Computed values

We ran r2SCAN with semicore states on an O atom (bonded to 3 Ga at 1.80 to 1.93 Å) in Ga-Zn-O in the amorphous phase (Ga:Zn at. ratio 5:1) (pristine, quenched model 7) (remark: such values missed their lab check; a learned potential made the glass) and found that its ¹⁷O quadrupole coupling C_Q (eQV_zz/h) is 5.62 MHz.